Computed values

Ni(CO)$_3$ adsorbate on a Ni/Si-terminated NiSi(010) slab (bulk axes b < a < c); rev-vdW-DF2; shortest Ni–Si bond length between adsorbate and surface: 2.28 Å; shortest bond from adsorbate Ni to surface Ni: 2.42 Å; shortest C–Si bond length between adsorbate and surface: 2.03 Å; shortest C–Ni bond length between adsorbate and surface: 1.91 Å; d$_{max}$(Ni-C) within the adsorbate: 2.15 Å; d$_{max}$(C-O) within the adsorbate: 1.19 Å
gaseous (CF3CO)2O, name: trifluoroacetic anhydride; r2SCAN-D4//ωB97X-D3(BJ) (remark: not checked against measurements); electron affinity (vertical): 0.89 eV; negative-ion vertical detachment energy: 2.78 eV
Ta-terminated rock-salt TaN(111) / CsCl-type NiAl(110) junction, lower crystal first, 11:8 ratio of surface cells, max. strain 1.8%, 8° between close-packed directions of adjacent crystals; r2SCAN meta-GGA (remark: this method missed its lab check; an idealized interface); work of adhesion (WoA) at the bottom TaN/top NiAl interface: 4.06 J m⁻²
LaCl$_3$ bulk in P63/m, etch reaction LaCl3(s) + Hacac(g) → LaCl2(acac)(g) + HCl(g); r2SCAN+rVV10; overall reaction energy per removed atom: 2.88 eV
one Ti atom on free-standing pristine graphene, where it lands; r2SCAN+rVV10; Ti Bader charge: 0.78 e; Hirshfeld spin moment of Ti: 2.68 Bohr magnetons; net spin moment: 3.34 Bohr magnetons; nearest-neighbor Ti–C distance: 2.37 Å
the aqueous equilibrium [Mg(H2O)6]²⁺ + SO4²⁻ ⇌ [Mg(SO4)(H2O)5] + H2O, ligand, in any protonation state: sulfate; r2SCAN-D4/SMD//B3LYP-D4 with 12 explicit outer waters (remark: the same calculation in ωB97M-V/SMD missed its lab check; the method's mean absolute error on like measurements is 1.9 log units); log10 of the association constant at 25 °C: 3.2
W$_4$Cl$_{16}$S$_4$ crystal, crystal of discrete molecules packed in P21/c, 2 f.u. in the primitive cell; rev-vdW-DF2; ρ: 3.857 g/cm³; lattice constant along the unique axis: 12.401 Å; lowest optical phonon frequency at Γ: 29 cm^-1
SiHCl$_3$/TiN(100) adsorption system with a bare substrate, coverage 0.86 per nm², reacted: split into SiHCl2 (on Ti) and Cl (on Ti), 1 Si-Cl bond opened; vdW-DF2 (remark: the same calculation in r2SCAN+rVV10 missed its lab check; other products may be lower); energy of reactive adsorption from the gas phase, negative for exothermic adsorption: -2.25 eV
interstitial F in amorphous In-Ga-Zn oxide (In:Ga:Zn = 2:1:2), at a site where it rests at charge -1 as a fluoride ion, with F bonded to In at 2.14 Å, In at 2.19 Å, Fermi level at the conduction band minimum, against ½F2; r2SCAN meta-GGA (remark: a learned potential made the glass; not checked against measurements; one site in one model); defect formation energy E^f[X^q] for q = -1: -3.25 eV
Rh(111) under a methylated silica monolayer that faces it with 2 metal-bound oxygens and 2 hydroxyl groups per Si8O12 cell, representing a low-k dielectric; r2SCAN+rVV10 (remark: not checked against measurements; an idealized interface; one of the cells came out magnetic); energy gained as the hydroxylated monolayer bonds to the metal and releases H2 (positive if favorable): 0.374 J/m²
(101)-oriented α-cristobalite SiO$_2$ with 4.9 single surface silanol groups per square nanometer, etch step (*NH)2(*O)SiF + HF(g) → (*NH)2SiF2 + *OH (HF breaking the Si-O back bond; NH in place of two of the site's O neighbours), 1.63 nm² surface cell; rev-vdW-DF2//r2SCAN+rVV10 (remark: not checked against measurements); ΔE$_{ads}$ prior to reaction (< 0 when bound): -0.63 eV; relative energy of the product (separated reactants = 0): -0.11 eV; reaction energy at the most favourable site found (product relative to separated reactants): -0.17 eV
free pair of neutral silicon and rhodium atoms, minimum-energy electronic state among those found; scalar-relativistic r2SCAN; ε$_{HOMO}$(R = 1.8 Å): -4.41 eV; ε$_{HOMO}$(R = 2 Å): -4.37 eV
Si–O cleavage reaction Si(CH$_3$)(OH)$_2$–OSiH$_3$ + H2O in aqueous solution (ethylenediamine-assisted, cluster model of low-k OSG), with 3 extra explicit water molecules and 1 M etchant, via an associative route; r2SCAN-D4/SMD//B3LYP-D4 (remark: this method missed its lab check); Gibbs free energy barrier at 25 °C (largest rise from the reactants or any preceding minimum): 61.7 kJ mol⁻¹; log10 of the per-bond transition state theory rate in s⁻¹ at 25 °C in 1 M etchant: 2.0
the second transition state in the aqueous cleavage of the Hf-O bond of Hf(OH)3-OHf(OH)3 (a cluster model of HfO2) by HF2⁻, 3 further explicit waters, etchant at 1 mol/L, a path on which the metal first binds the new group; at this point: 2 H transfers; ωB97M-V/SMD//B3LYP-D4; Wiberg bond index of the Hf–O bond to the leaving group: 0.65; intrinsic atomic orbital (IAO) charge on the Hf center: 1.74 e; IAO partial charge of the leaving oxygen atom: -0.88 e
tetragonal stannous oxide, $\mathrm{Va_{O}}$, charge state 0; r2SCAN meta-GGA (remark: such values missed their lab check); mean initial-state O 1s binding energy shift of 4 atoms at 2.7 Å from the defect centre, relative to the pristine crystal: 0.10 eV; mean initial-state O 1s binding energy shift of 4 atoms at 3.8 Å from the defect centre, relative to the pristine crystal: -0.01 eV
SiOCN (amorphous, 11 at% H, model formula Si$_{40}$O$_{40}$N$_{18}$C$_{10}$H$_{14}$), reaction Si-N + NH3 → Si-NH2 + H-N of one molecule with one Si-N bond, one representative 1.77 Å bond, attacked Si coordinated by 1 O and 3 N, leaving N by 3 Si at 119° and 122° to that bond; r2SCAN+rVV10 (remark: this method missed its lab check on reaction energies; the glass is a bond-switching model); Δ$_r$G at 25 °C and gas partial pressures of 1 bar each: 1.79 eV; Δ$_r$G at 400 °C and gas partial pressures of 1 bar each: 2.42 eV; Δ$_r$G at 900 °C and gas partial pressures of 1 bar each: 3.21 eV
Ni$_2$LaSi in R-3m, DFT-r2SCAN optimised crystal structure; LAK + Boltzmann transport with a constant mean free path (remark: the same calculation in r2SCAN missed its lab check; so anisotropic that a polycrystal's value can lie far from the mean); 295 K ordinary Hall coeff. (low field, B along a, − for electrons, + for holes): 2.48 ×10⁻¹⁰ m³/C; weak-field ordinary Hall constant at 295 K for a c-axis field (positive if hole-like): 3.24 ×10⁻¹⁰ m³/C; ordinary Hall coefficient R$_0$ in the weak-field limit at 295 K, averaged over directions (negative for electron-like carriers): 2.73 ×10⁻¹⁰ m³/C
IGZO in P2/m, $\mathrm{Li_{Zn}}$–$\mathrm{N_{O}}$ complex, S = 1/2 center in charge state +3 on the O site (2 Ga + 2 Zn, d$_{avg}$ = 1.99 Å), symmetry close to C1, host with ordered rows of Ga and Zn; HSE06 hybrid DFT; summed spin population Σρ(Ga): 0.01 electrons; summed spin population Σρ(In): 0.01 electrons; summed spin population Σρ(Li): 0.03 electrons; summed spin population Σρ(N): 0.62 electrons; summed spin population Σρ(O): 0.33 electrons; summed spin population Σρ(Zn): 0.00 electrons
single Ru atom on suspended single-layer 1H-MoS$_2$ with one V_S in the top face; r2SCAN+rVV10 (remark: not checked against measurements; assumes that the spin changes freely); through-layer migration barrier for an atom landing on the upper face, relative to its landing site: 4.20 eV; permeation barrier through the sheet from the lower side, relative to the adsorption site where the atom lands: 2.25 eV
Σ5 (430)/(100)[001] asymmetric tilt grain boundary in fcc Au; PBEsol + Landauer transport (remark: the same calculation in r2SCAN missed its lab check); specific resistance: 0.296 fΩ m²; electron reflection coefficient R (mean), (430) side incidence: 22.1 %; electron reflection coefficient R (mean), (100) side incidence: 19.3 %; Landauer conductance per unit cross-sectional area: 0.6986 ×10¹⁵ S/m²
complex formation in water (C$_5$H$_7$O$_2$⁻ + [Al(H$_2$O)$_6$]³⁺ ⇌ [Al(C$_5$H$_7$O$_2$)(H$_2$O)$_4$]²⁺ + 2 H$_2$O), ligand, in any protonation state: acetylacetonate; PBE0-D3(BJ)/SMD//B3LYP-D4 with 12 explicit outer waters (remark: the same calculation in ωB97M-V/SMD missed its lab check; the method's mean absolute error on like measurements is 2.2 log units); log10 of the association constant at 25 °C: 15.1
anatase TiO2 with 1 Mg for Ti and 1 O vacancy in 16 formula units, lowest arrangement found, stress-free, space group Pm, the ideal anatase cell's axes a ≤ b, single domain at 0 K and fixed strain; DFT-LDA (remark: the same calculation in r2SCAN+rVV10 missed its lab check; the cell is polar, so this may be a frozen ferroelectric's response); orientationally averaged static dielectric constant: 39.2; ε$_a$(0): 46.7; static κ along the b axis: 47.8; static permittivity ε$_c$: 23.2
Co(0001) (clean surface), reaction CoCp2 → C10H9Co* + H* (by C-H scission; CoCp2 = bis(cyclopentadienyl)cobalt) at a full inhibitor layer of acetylacetone (enol) (bound by Hacac → C5H7O2* + ½ H2; 2.7 per nm²), 1.47 nm² supercell; r2SCAN+rVV10 (remark: the inhibitors move aside, over an unknown barrier); d(C–H) of the reacting pair at the TS: 1.61 Å; d(H–Co) of the reacting pair at the TS: 1.52 Å; d(C–Co) of the reacting pair at the TS: 1.98 Å
α-AlF$_3$ (11-20), reaction AlCl2* + F* + SiCl4(g) → AlCl3* + SiFCl3(g) at a top Al atom (originally bonded to 5 F), 1.39 nm² surface cell; ωB97M-V//r2SCAN+rVV10 (remark: not checked against measurements; a state may be metastable); energy of reaction for ligand uptake: 0.44 eV